Computed values

MACE-MPA-0 (machine-learned potential) predicts that Pd3Co5Si8 (space group Cm) (under uniaxial strain of +3% in the [100] direction) has a strain energy of 3.639 meV atom⁻¹ and a tension-positive uniaxial stress of 3.253 GPa.